ωB97M-V/SMD//B3LYP-D4 predicts that the aqueous cleavage of the Si-O bond of SiF3-OSiH3 (a cluster model of SiO2) by water (2 further explicit waters, in pure water, associative path) (remark: this method missed its lab check) has an E_elec rel. to isolated reactants (TS4, Si-O breaking) of -26.4 kJ/mol and a ΔE_elec of the product complex vs. separated reactants of -34.5 kJ/mol.